| Crystal | Symmetry | Theory | Remark | Result |
|---|---|---|---|---|
| SrAgIn | Imm2 | PBEsol | - | volume per atom 26.5 Å³/atom |
| KRbGa2F6 | P1 | SCAN | doubtful: it includes the strain energy of another functional's geometry | enthalpy of formation -2.77 eV per atom |
| AgCuCdPbSe4 | I-4 | r²SCAN | - | enthalpy of formation -0.36 eV per atom |
| Sn2OFBr | Cmme | mBEEF | doubtful: the cell's symmetry or starting geometry may have kept it from a lower structure | computed E_gap 2.19 eV |